crystal & functional & remark & TS energy vs. gas-phase reactant [eV] \\
\hline
*SiCl(CH$_3$)$_3$ → *Si(CH$_3$)$_3$ + *Cl over Ru(0001) & RPBE//rev-vdW-DF2 & - & 1.14 \\
the reaction SiBr2(CH3)2* → SiBr(CH3)2* + Br* on Mo(110) & RPBE//rev-vdW-DF2 & the barrier may be too low, as DFT didn't follow the whole path & 0.45 \\